Calculated properties

[rev-vdW-DF2] orthorhombic InS3Sb (Cmc2_1): cell volume per atom = 24 Å³ per atom
[r²SCAN+rVV10] rhombohedral S4Sb2Sr3Te2 (R-3m): cell volume per atom = 29 Å³ per atom
[HSE] cubic Al8PSb7 (F-43m): cell volume per atom = 28 Å³ per atom
[r²SCAN+rVV10] hexagonal Cu2LaRh3 (P6/mmm): cell volume per atom = 16 Å³ per atom
[HSE] tetragonal Sb2Sr4Te (I-42d): cell volume per atom = 36 Å³ per atom
[r²SCAN] orthorhombic B4FeSc (Pbam): cell volume per atom = 9 Å³ per atom
[r²SCAN] Sr11ZnV24O72 (Pm): cell volume per atom = 12 Å³ per atom
[r²SCAN] V6CoRh (Pm-3): cell volume per atom = 13 Å³ per atom
[r²SCAN+rVV10] SmInS3 (R3c): cell volume per atom = 24 Å³ per atom
[r²SCAN] Y3Zn11 (Immm): cell volume per atom = 17 Å³ per atom
[r²SCAN] Co5Ga6 (Immm): cell volume per atom = 12 Å³ per atom
[HSE] monoclinic B2O5SrZn (C2): cell volume per atom = 12 Å³ per atom
[r²SCAN+rVV10] rhombohedral Al15As4FeSb12 (R3m): cell volume per atom = 27 Å³ per atom
[r²SCAN] monoclinic Li3O31Ta12 (Pm): cell volume per atom = 13 Å³ per atom
[rev-vdW-DF2] rhombohedral AlSe (R3m): cell volume per atom = 25 Å³ per atom
[r²SCAN] Mg3ZnS4 (P3m1): cell volume per atom = 22 Å³ per atom